DFT results

Crystal & System & Functional & ECN(Gd) & Mean bond length around Gd [Å] & ECN(Hf) & Mean bond length around Hf [Å] & ECN(O) & Mean bond length around O [Å] \\
\hline
Gd-doped antipolar orthorhombic Pbca HfO2 with 6.25% Gd on the cation sites and 1.56% charge-compensating O vacancies on the O sites & +1% biaxial strain relative to the polar phase's (111) plane, lowest-energy orientation for this phase, one Hf30Gd2O63 SQS cell & r2SCAN+rVV10 & 6.9 & 2.325 & 6.6 & 2.135 & 3.4 & 2.140 \\